Crystal & Space group & Case & Theory & Result & expt. \\
\hline
orthorhombic Ga$_{8}$CoV & Imma, orthorhombic & - & r2SCAN & density 6.35 g/cm³; energy above competing phases 24 meV/atom; cohesive energy 3.37 eV/atom; states at Fermi level 0.27 per eV per atom & - \\
hexagonal Mn$_{6}$LuGe$_{6}$ & P6/mmm, hexagonal & - & r2SCAN & density 8.37 g/cm³; energy above competing phases 2 meV/atom; cohesive energy 3.90 eV/atom; states at Fermi level 0.24 per eV per atom & - \\
PO2 & Pmn21 & - & r2SCAN+rVV10 & density 2.44 g/cm³; energy above competing phases 102 meV/atom; cohesive energy 5.00 eV/atom & PO2 (phase not stated): density 2.54 g/cm³ (294 K, orthorhombic) \\
tetragonal Au$_{2}$RbAs & I4$_{1}$/amd, tetragonal & - & r2SCAN+rVV10 & density 7.09 g/cm³; energy above competing phases 85 meV/atom; cohesive energy 3.17 eV/atom & - \\
tetragonal SnTl$_{2}$CdPo$_{4}$ & I$\bar{4}$2m, tetragonal & - & r2SCAN+rVV10 & density 8.93 g/cm³; energy above competing phases -23 meV/atom; cohesive energy 2.66 eV/atom & - \\
monoclinic Ni$_{3}$LiO$_{6}$ & C2/m, monoclinic & - & r2SCAN+U & density 4.65 g/cm³; energy above competing phases 62 meV/atom & - \\
trigonal Os$_{2}$PbO$_{6}$ & P$\bar{3}$1m, trigonal & - & r2SCAN & density 9.03 g/cm³; energy above competing phases 22 meV/atom; cohesive energy 5.18 eV/atom & - \\
triclinic Al$_{2}$Si$_{3}$O$_{10}$H$_{2}$ & P1, triclinic & - & r2SCAN+D4 & density 2.72 g/cm³; energy above competing phases 53 meV/atom & - \\
K2Zn2W3O12 & R3 & - & r2SCAN & density 5.20 g/cm³; cohesive energy 5.47 eV/atom & - \\
trigonal NiCa$_{2}$ & P$\bar{3}$m1, trigonal & - & r2SCAN & density 2.49 g/cm³; cohesive energy 3.01 eV/atom; states at Fermi level 0.975 per eV per atom & - \\
tetragonal MnMgSe$_{2}$ & I$\bar{4}$2d, tetragonal & - & LDA & density 4.18 g/cm³ & - \\
tetragonal B$_{2}$CS & I$\bar{4}$2d, tetragonal & - & r2SCAN & density 3.09 g/cm³; cohesive energy 5.96 eV/atom & - \\
cubic Sc$_{3}$Te & Pm$\bar{3}$m, cubic & - & PBE & density 4.80 g/cm³; energy above competing phases 216 meV/atom; cohesive energy 4.10 eV/atom; states at Fermi level 1.08 per eV per atom & - \\
rhombohedral CoCuF$_{6}$ & R$\bar{3}$, rhombohedral & - & r2SCAN & density 4.31 g/cm³; cohesive energy 3.65 eV/atom & - \\
LaAuOTe & P4/nmm & - & r2SCAN+rVV10 & density 9.19 g/cm³; cohesive energy 5.35 eV/atom & - \\
KCuCoSe2 & Cccm & - & r2SCAN+rVV10 & density 4.96 g/cm³; energy above competing phases -14 meV/atom; cohesive energy 3.74 eV/atom & - \\
hexagonal BeNi$_{4}$La & P6/mmm, hexagonal & - & r2SCAN & density 7.90 g/cm³; energy above competing phases 32 meV/atom; cohesive energy 4.69 eV/atom; states at Fermi level 0.52 per eV per atom & - \\
hexagonal MoGdC$_{2}$ & P6$_{3}$/mmc, hexagonal & - & LDA & density 9.14 g/cm³; states at Fermi level 0.36 per eV per atom & - \\
TmOs$_{3}$B$_{2}$ & P6/mmm, hexagonal & - & PBE & density 15.78 g/cm³; states at Fermi level 0.47 per eV per atom & - \\
cubic PtK$_{2}$ & Fm$\bar{3}$m, cubic & - & r2SCAN & density 4.22 g/cm³; cohesive energy 2.49 eV/atom & - \\
FeCr(BO3)2 & R-3 & - & PBE & density 4.16 g/cm³; energy above competing phases 22 meV/atom; cohesive energy 6.00 eV/atom & - \\
KSr2LaTe4 & P21/m & - & r2SCAN+rVV10 & density 4.76 g/cm³; energy above competing phases 51 meV/atom; cohesive energy 4.22 eV/atom & - \\
rhombohedral VMnO$_{3}$F$_{3}$ & R3, rhombohedral & - & PBEsol & density 3.90 g/cm³ & - \\
Mn2FeAs & Cmcm & - & r2SCAN & density 7.04 g/cm³; cohesive energy 3.74 eV/atom; states at Fermi level 0.215 per eV per atom & - \\
cubic AlRe$_{2}$V & Fm$\bar{3}$m, cubic & - & r2SCAN & density 13.42 g/cm³; energy above competing phases 106 meV/atom; cohesive energy 6.13 eV/atom; states at Fermi level 0.58 per eV per atom & - \\
tetragonal Ni$_{3}$Li$_{2}$O$_{3}$F$_{2}$ & I4/mmm, tetragonal & - & r2SCAN+U & density 5.18 g/cm³; energy above competing phases 42 meV/atom & - \\
monoclinic Pd$_{2}$MnF$_{6}$ & P2, monoclinic & - & r2SCAN+U & density 5.26 g/cm³; energy above competing phases 30 meV/atom & - \\
cubic AlTlCs$_{2}$F$_{6}$ & Fm$\bar{3}$m, cubic & - & PBE & density 5.19 g/cm³; energy above competing phases -13 meV/atom; cohesive energy 4.32 eV/atom & - \\
Sc3Cu2Sn3 & P3m1 & no spin & r2SCAN & density 5.96 g/cm³; cohesive energy 4.26 eV/atom; states at Fermi level 0.26 per eV per atom & - \\
rhombohedral SnAg$_{2}$SbSe$_{4}$ & R$\bar{3}$m, rhombohedral & - & r2SCAN & density 6.83 g/cm³; energy above competing phases 13 meV/atom; cohesive energy 2.98 eV/atom; states at Fermi level 0.21 per eV per atom & - \\
tetragonal SrLi$_{4}$N$_{2}$ & I4$_{1}$/amd, tetragonal & - & r2SCAN & density 2.46 g/cm³; energy above competing phases -15 meV/atom; cohesive energy 3.06 eV/atom & - \\
cubic ZnRh$_{2}$Nb & Fm$\bar{3}$m, cubic & - & PBE & density 10.10 g/cm³; energy above competing phases -50 meV/atom; cohesive energy 5.36 eV/atom; states at Fermi level 0.80 per eV per atom & - \\